First-principles data

Task: estimate the PBE result for 9R Li.
Answer: ρλ along the c-axis 9.395 10⁻¹⁶ Ω m² and structural energy difference ΔE relative to the bcc phase -2.52 meV/atom

Task: estimate the PBEsol result for Be (#194) (+2.4% uniaxial strain along [0001], other dimensions held).
Answer: ρλ along the c-axis 29.45 10⁻¹⁶ Ω m² and uniaxial stress (tension positive) 8.865 GPa